| Formula | Symmetry | System | observed | Method | Remark | Enthalpy of formation [eV per atom] |
|---|---|---|---|---|---|---|
| InGaS2 | R3m | - | - | GGA-PBEsol | doubtful: it includes the strain energy of another functional's geometry | -0.58 |
| rubidium germanium chloride | P21/m | - | - | PET-OMat-S (machine-learned potential) | - | -1.50 |
| Sn2GeSe6 | P-31m | sheet, 1 layer | - | PET-OMAD-S+D3(BJ) (machine-learned potential) | - | -0.15 |
| 1T-tantalum(IV) sulfide | - | atomically thin sheet, layer number N = 1 | - | GGA-PBE | doubtful: it includes the strain energy of another functional's geometry | -1.11 |
| NiClI | R3m | sheet, 1 layer | - | DFT-LDA | - | -0.50 |
| K3Mg2CdF9 | P-3m1 | - | - | PET-MAD-S 1.6 (machine-learned potential) | - | -3.30 |
| GeSSe | P3m1 | atomically thin sheet, layer number N = 1 | - | r2SCAN+D3(BJ) | - | -0.19 |
| C40 TaSi2 | P6222 | - | formation enthalpy -119.3 kJ/mol, or -0.4122 eV/atom (298 K) | DFT-LDA | doubtful: it includes the strain energy of another functional's geometry | -0.57 |
| GaAl2P3 | I-4m2 | - | - | PET-OMAD-S (machine-learned potential) | - | -0.51 |
| Pt3S2Se4 | C2/m | - | - | GGA-PBEsol | - | -0.41 |
| Bi2TeSe | R-3m | - | - | GGA-PBEsol | - | -0.15 |
| Li2CdSiO4 | C2221 | - | - | GGA-PBE | - | -2.18 |
| monoclinic InGaO3 | C2/m | - | - | GGA-PBE | doubtful: it includes the strain energy of another functional's geometry | -1.71 |
| Nb5S8 | C2/m | atomically thin sheet, layer number N = 1 | - | SevenNet-l3i5 (machine-learned potential) | doubtful: it includes the strain energy of another functional's geometry | -1.07 |
| In6Ga2Se3S5 | - | atomically thin sheet | - | r2SCAN+D4 | doubtful: it includes the strain energy of another functional's geometry | -0.67 |
| W3S5Se | Cm | - | - | DFT-LDA | doubtful: it includes the strain energy of another functional's geometry | -0.95 |